Computed values

W2Mo2Co (Cm, no. 8), (010) surface plane, 9.4 Å film by GGA-PBEsol (remark: doubtful) => calculated band-gap energy 0.0 eV
TaCrGaC (P-3m1, no. 164), (11-20) surface plane, 4.5 Å film by r2SCAN+rVV10 => density of states within about 0.2 eV of the Fermi energy 0.482 states/eV per atom, spin polarization P close to the Fermi level 25.84 %